First-principles data

ordered Rb$_{0.8}$K$_{0.2}$I (100) (I4/mmm) (10.2-Å-thick slab) was studied in DFT-HSE06, where its surface energy equals 0.2 J/m².